## [FeF2(H2O)4](aq), six-coordinate octahedral, quintet spin state
B3LYP-D4/C-PCM with no outer waters results
minimum bond length r_min(Fe–F): 1.942 Å
largest iron–fluorine bond distance: 1.947 Å
d_min(Fe–OH2): 2.252 Å
longest Fe–O(H2O) bond: 2.302 Å